compound; space group; system; functional; result
CaFe2Si4O12; C2; temperature: 600 K; r2SCAN+U; "frequency below which heat is carried (50%) 78 cm-1; frequency below which heat is carried (90%) 317 cm-1"
wurtzite MnSe; -; -; r2SCAN; computed non-polar reference's band gap 1.32 eV